## Al1 N1 Nb2 [R-3m]
PBEsol+DMFT results
calculated band gap: 0.0 eV

## Ge1 Li2 Ra1 Se4 [I-42m], -0.8% biaxial strain in the (001) plane
r2SCAN+D3(BJ)-ATM results
calculated band gap: 1.9 eV

## In1 N1 Ti3 [Pm-3m], +4.5% uniaxial strain along [001]
LDA results
remark: doubtful
energy relative to the unstrained cell: 5.687 meV/atom

## Ag7 Cu1 [Fmmm]
r2SCAN+D3(BJ)-ATM results
calculated band gap: 0.0 eV